First-principles data

Ti₂VGe₂Si₄ [C222]
functional: HSE06
electronic DOS in a window of about ±0.2 eV centered on the Fermi energy: 0.263 states/eV per atom

TiPtPd₂ [Cmcm]
functional: r2SCAN
ρ(300 K): 26.5 μΩ·cm

BaCoAsO₆ [P312]
functional: HSE06
volume: 13.3 Å^3/atom

MgCdHg₂S₄ [I-42m]
functional: PBEsol
orientationally averaged effective hole mass (harmonic average): 0.244 m₀
Hill-averaged shear modulus G_H: 16.50 GPa
Hill-averaged Young's modulus: 45.33 GPa
elastic modulus C11: 72.74 GPa
elastic modulus C12: 54.59 GPa